Simulation summary

Ba3MnS5 [P6_3/m, No. 176] by r2SCAN meta-GGA -> net spin moment 0.0 μ_B/atom
Ba3In2P4 [Pnnm, No. 58] by DD-RSH-CAM with spin-orbit coupling -> calculated lowest direct band-to-band transition energy minus band gap in DD-RSH-CAM 0.00 eV
AlCoTh [Pnma, No. 62], ISPIN = 1 by r2SCAN meta-GGA -> cell volume per atom 19 Å³/atom
Cs4F6Sn [Imm2, No. 44] by rVV10 -> net spin moment 0.0 μ_B/atom